{"formula": "Na₁₃Ni₇O₂₀ (sodium nickel oxide)", "sg": "P1, triclinic", "xc": "r²SCAN+U", "magnetic moment [μB/atom]": 0.00}
{"formula": "PbBi₂CuO₅ (lead bismuth copper oxide)", "sg": "P1̄, triclinic", "xc": "r²SCAN", "computed direct gap E_g^dir [eV]": 1.42}